First-principles data

Crystal & Space group & Theory & Remark & Formation energy [eV/atom] \\
\hline
SrCaHfSnO$_6$ & F$\bar{4}$3m, no. 216 & LAK & doubtful: it includes the strain energy of another functional's geometry & -3.09 \\